Simulation summary

rev-vdW-DF2 predicts that an ordered monolayer of the amine C4H11N (R-NH2 → RNH2*, R = butyl) on bare Pd(111) surface (4.36 molecules per square nanometre, with 2 in the computational cell) (remark: r2SCAN+rVV10's magnetism here may be an artefact) has a number of gauche dihedrals in the tail chains of 0 per cell, an average number of bonds between adsorbate and surface, N_b of 1 per molecule and an average distance from the adsorbate's N to the surface Pd atoms it is bonded to of 2.18 Å.

PBEsol gives a cluster of 3 Sn atoms on the bare GaAs(110) surface (minimum-energy configuration found, non-reacted with the surface) (remark: the same calculation in r2SCAN+rVV10 missed its lab check; the program warned about an electronic state; the flat form isn't level) a binding energy per atom relative to free atoms (positive = bound) of 3.13 eV.

r2SCAN predicts that a threefold-coordinated C atom with one dangling bond and three Si neighbours, near the interface between Al₂O₃ and 4H-SiC(0001) (0.9 Å into the 4H-SiC from interface 2, the C face, (000-1), of 4H-SiC against Al2O3, total charge +1, reaction: among the atoms of C-H + H on an anion, a step that breaks C-H, C-Al, O-Al and O-H and forms C-H, C-H, O-Al, Al-O, O-Al, Al-H and Al-O) (remark: one path at one site in one model; not checked against measurements) has an initial-state energy relative to the neutral dangling bond, gas-phase H₂ and a hole at the 4H-SiC valence-band maximum of -2.92 eV and an energy of the final state relative to the neutral dangling bond, gas-phase H₂ and a hole at the 4H-SiC valence-band edge of -2.04 eV.

r2SCAN+rVV10 predicts that a neutral Te atom on Si's site in clean Si(001)-2×1 capped by two atomic layers of Ge (surface cell area 2.36 nm²) (remark: this method missed its lab check; includes a rearrangement of the surface; may include the trapping of the dopant's carrier; the dopant has lost some of that site's bonds) has a ΔE(9→4) under a dimer row, negative when favorable of -1.08 eV.